Calculated properties

AlN(0001) with a mixed 3:1 NH2:NH3 termination, one group on every top Al atom, 1.00 nm² cell
functional: r²SCAN+rVV10
remark: one edge is a state of the slab's back; the polar slab has an unscreened field
slab E_HOMO (vacuum level = 0): -5.23 eV
energy of the slab's lowest empty electronic level with the vacuum level at zero: -2.34 eV

hydroxylated (101) face of α-cristobalite SiO2 with 4.9 OH nm⁻² present as single silanols, band of the rock of CH2 bonded to C and N (mixed with the rock of CH3 bonded to C; the lower in wavenumber of 2 such; 2 modes per cell) at the reacting site after the step O-H* + Hf(NEtMe)4 → O-Hf(NEtMe)3* + HNEtMe, 1.6 nm² cell
functional: r²SCAN+rVV10
remark: such values missed their lab check in r2SCAN+rVV10; the product may have lower forms
lower end of the band's harmonic frequency range: 783 cm-1
highest harmonic frequency in the band: 809 cm-1

the aqueous conversion of [Hf(NO3)(OH)(H2O)5]²⁺ (dodecahedral, singlet, ligand bound by 2 O) to [Hf(NO3)(OH)(H2O)6]²⁺ (tricapped trigonal prismatic, singlet, ligand bound by 2 O), balanced by liquid water; ligand, in any protonation state: nitrate
functional: LC-ωPBE-D3(BJ)/SMD//B3LYP-D4 with no outer waters
remark: not checked against measurements
standard-state Gibbs free energy change (25 °C): 19.4 kJ/mol

4H hexagonal LaYO3, stress-free, space group Cc
functional: r²SCAN+rVV10
remark: not checked against measurements; the 4H hexagonal cell is probably only metastable; the 4H hexagonal cell is partly reconstructed; the 4H hexagonal cell's phonons weren't tested
⟨La–X⟩ bond length: 2.435 Å
La-site ECoN: 5.9
⟨Y–X⟩ bond length: 2.291 Å
Y-site ECoN: 6

TiSi (Pnma), (111) surface, outer planes as cut: Si/Ti/Si/Si at depths of 0.0/0.1/0.8/1.1 Å, axes: 6.5 × 3.6 × 5.0 Å
functional: optB88-vdW//rev-vdW-DF2
remark: not checked against measurements
work function Φ: 4.46 eV

non-crystalline SiCN hydrogenated to 39 at.% H (cell formula Si36N22C28H54), reaction Si-N + H2 → Si-H + H-N of one molecule with one Si-N bond, at one 1.75 Å bond picked for a low transition state, with the attacked Si bonded to 2 N and 2 C, and the leaving N to 1 H and 2 Si at angles of 108° and 115° to the bond
functional: PBE0-D3(BJ) on r²SCAN+rVV10 geometries
remark: the glass is a bond-switching model; the highest of 2 saddles; the attacked bond doesn't fully break
calculated band gap Eg at Γ for the transition structure: 4.83 eV

splitting of Si(CH3)2(OH)–OSi(OH)3 (a cluster mimicking low-k organosilica) at the Si–O bond by HF2⁻ under aqueous conditions, 3 further explicit waters, etchant at 1 mol/L, direct path with no adduct
functional: ωB97M-V/SMD//B3LYP-D4
remark: this method missed its lab check
Gibbs free energy of the reactant complex relative to the separated reactants at 25 °C: 0.1 kJ/mol
Gibbs free energy of the transition state (Si–F formation, Si–O cleavage and H transfer) relative to the separated reactants at 25 °C: 79.0 kJ/mol
Gibbs energy ΔG of the post-reactive complex relative to the reactants at infinite separation (25 °C): 6.2 kJ/mol

amorphous indium gallium zinc oxide with an atomic ratio of In:Ga:Zn = 3:1:2, metal atom (of those within 4 Å) whose 1s level changes most at interstitial H (charge +1)
functional: r2SCAN
remark: such values missed their lab check, which had only other elements; a learned potential made the glass; some sites aren't minima in HSE06; some sites include a lasting rearrangement of the glass
average absolute ¹¹⁵In quadrupole coupling constant C_Q over 10 sites occupied by In: 225 MHz
smallest ¹¹⁵In NMR quadrupolar coupling magnitude C_Q among 10 sites where the atom in question is indium: 120 MHz
¹¹⁵In nuclear quadrupole coupling constant C_Q (absolute value, maximum over 10 indium sites): 326 MHz
1σ dispersion in the magnitude of C_Q (e²qQ/h) for ¹¹⁵In over 10 indium sites: 69 MHz
average magnitude of C_Q = e²qQ/h for ¹¹⁵In over the 4 sites with In–O coordination number 5: 233 MHz
average magnitude of C_Q = e²qQ/h for ¹¹⁵In over the 6 sites with In–O coordination number 6: 220 MHz

amorphous Ga2O3 (a-Ga2O3), Ga atom (bonded to 5 O; 3.00 Å from the defect) at interstitial H (charge -1; as H on metal; nearest metals Ga at 1.5 Å, Ga at 2.3 Å, Ga at 3.0 Å, Ga at 3.4 Å and Ga at 3.5 Å)
functional: r2SCAN
remark: not checked against measurements; a learned potential made the glass; usually not the lowest form at this charge; includes a lasting rearrangement of the glass; without the cell's charged background, about 0.2 eV higher per unit of positive charge; with the core hole its sign may differ
Ga 1s BE shift (initial state only) vs. mean Ga BE of the defect-free film: 0.06 eV
initial-state gallium 1s core-electron binding energy minus that of the same atom without the defect: 0.15 eV

amorphous indium gallium zinc oxide with an atomic ratio of In:Ga:Zn = 2:1:3, In atom (bonded to 5 O; 3.60 Å from the defect) at an O vacancy holding one H (charge +1; as H on metal; the missing O was bonded to 2 In and 1 Zn; nearest metals Zn at 1.8 Å, In at 2.0 Å, In at 2.3 Å, In at 3.3 Å and Zn at 3.5 Å)
functional: HSE06 on r²SCAN geometries
remark: such values missed their lab check, which had only other elements; a learned potential made the glass
¹¹⁵In NQCC (C_Q): -145 MHz

Al2Lu (Fd-3m, No. 227), jump of one host Lu atom into a neighboring Lu vacancy, 3.34 Å jump with fractional vector 0.25, 0.25, 0.25
functional: r²SCAN + a wind-force scattering model
remark: this method missed its lab check; its sign is often wrong in transition metals
electromigration wind-force coefficient K, Z*_wind × ρ, with j parallel to the jump vector (negative = force in the direction of electron flow): -290 micro-ohm cm

β-Si3N4(0001) with 6.0 surface NH2 and 6.0 surface NH species per square nanometre, reaction N-H* + ZrCp(NMe2)3 → N-Zr(C5H5)(NMe2)2* + HNMe2 (first ligand exchange), 1.50 nm² cell
functional: ωB97M-V//r²SCAN+rVV10
remark: not checked against measurements; includes a rearrangement after desorption
desorption energy of the gaseous product: -0.26 eV

half-monolayer (2×1) phase of O in triply coordinated sites on Mo(110), C atom (bonded to O and Mo; one of 5 alike) of intact adsorbed Mo(CO)6, coverage 0.89 per nm²
functional: RPBE ΔSCF on r²SCAN+rVV10 geometries
remark: not checked against measurements; at best metastable, as a reacted form is lower
chemical shift ΔEb of the C 1s photoelectron line after adding the work function of the surface without adsorbates, taking C attached to O and Mo in gas-phase Mo hexacarbonyl as zero: -2.18 eV

wurtzite AlN with Ca on 2.08% of the cation sites and O on 2.08% of the anion sites, stress-free, one quasi-random Al47CaN47O cell
functional: r²SCAN+rVV10
crystal volume per cation-sublattice site: 20.96 Å³
lattice constant ratio (c/a): 1.598
average internal parameter u: 0.3825

w-AlN:B with B at 8.33% of cation sites, located in every other (0001) cation plane, stress-free, Al44B4N48 cell
functional: r²SCAN+rVV10
remark: this method missed its lab check
squared thickness-mode coupling factor k_t²: 6.0 %

gas-phase reaction Mo(MeCp)(CO)2(NO) → Mo(MeCp)(CO)2 + NO
functional: a collision-limit estimate on CCSD(T)//PBE0-D3(BJ)
remark: not checked against measurements; a ground state's spin is unsure
log₁₀ of the upper-bound high-pressure-limit rate coefficient in s⁻¹ at 200 °C: -19.6
log₁₀ of the upper-bound high-pressure-limit rate coefficient in s⁻¹ at 300 °C: -12.8
log₁₀ of the upper-bound high-pressure-limit rate coefficient in s⁻¹ at 400 °C: -8.1

adsorbed CH3CHCHC(CH3)O on Al/Ni-terminated NiAl(110)
functional: detailed balance with unit sticking on rev-vdW-DF2
remark: this method missed its lab check on binding energies
common logarithm of the desorption rate coefficient k_des in s⁻¹ at 200 °C: 5.5
common logarithm of the desorption rate coefficient k_des in s⁻¹ at 300 °C: 7.9
common logarithm of the desorption rate coefficient k_des in s⁻¹ at 400 °C: 9.6

ClF3/m-HfO2(-111) adsorption system, fluorinated surface with 18.3 fluorine atoms/nm², coverage 0.76 per nm², intact
functional: RPBE-D3//r²SCAN+rVV10
remark: not checked against measurements; partly dissociated, with a bond stretched by over 18%; the surface is metastable, as it has a lower form; a bond of the surface opens
adsorption energy, defined as E(adsorbate/surface) − E(surface) − E(free adsorbate): -0.38 eV

surface reaction MoO(OH)N(ads) + H(ads) → MoON(ads) + H2O(ads) on Mo/N-terminated β-Mo2N(001)
functional: rev-vdW-DF2
remark: the saddle is only one stage's, and another may be higher; DFT didn't follow the whole path
breaking Mo-O bond distance at the TS: 3.30 Å
forming O-H bond distance at the TS: 0.98 Å
magnitude of the TS imaginary frequency with the slab atoms held fixed: 185 cm-1
Bader charge on the adsorbate in the transition state (net): -1.07 e
ΔE_ZPE‡ for the forward reaction: 0.13 eV

an isolated pair of neutral Ru and I atoms, lowest electronic state found, relative to the separate atoms
functional: scalar-relativistic LDA
remark: not checked against measurements
energy relative to the separated atoms at R = 2.4 Å: -3.825 eV

pristine W(110), tetrakis(dimethylamido)hafnium adsorbed on a full inhibitor layer of diethyl sulfide (bound by Et2S → C2H5S* + C2H5*; 2.7 per nm²), 1.48 nm² cell, gas at 10 Pa
functional: transition-state theory on optB88-vdW//r²SCAN+rVV10
remark: not checked against measurements; with estimated vibrations
log10(θ) at adsorption-desorption equilibrium for the intact molecule, 250 °C, reactions ignored: -7.1

amorphous gallium zinc oxide with an atomic Ga:Zn ratio of 1:1, Zn atom (bonded to 4 O at 1.93 to 2.06 Å), defect-free, quenched sample 1
functional: HSE06 on r²SCAN geometries
remark: such values missed their lab check; a learned potential made the glass
⁶⁷Zn C_Q: -16.0 MHz

zinc oxide, O vacancy, net spin 0 μB at charge +2 and 1 μB at charge +1
functional: DD-r²SCAN
remark: one charge is never the lowest (negative U); from an extrapolated curve; such values missed their lab check
reorganization energy in charge state +1, from the optimized geometry of charge state +2: 1.09 eV
S (q = +1, from the q = +2 geometry): 59

HfRhGe (Pnma, No. 62), r2SCAN structure, axes b < a < c
functional: PBEsol + Boltzmann transport with a constant mean free path
remark: not checked against measurements
[ρ(B) − ρ(0)]/ρ(0) (orbital, B ⊥ J, mean of three axes, Bλ = 100 T nm): 1.3 %
[ρ(B) − ρ(0)]/ρ(0) (orbital, B ⊥ J, mean of three axes, Bλ = 1000 T nm): 31 %
orbital magnetoresistance with field parallel to current (average of three axes, B times mean free path = 100 T nm): 0.57 %
orbital magnetoresistance with field parallel to current (average of three axes, B times mean free path = 1000 T nm): 15 %